ordered Hg$_{0.5}$Cd$_{0.5}$S (No. 33) by HSE06 + SOC => intrinsic a-axis thermopower at 900 K -536 μV K⁻¹, intrinsic b-axis thermopower at 900 K -542 μV K⁻¹, undoped c-axis Seebeck coefficient at 900 K -567 μV K⁻¹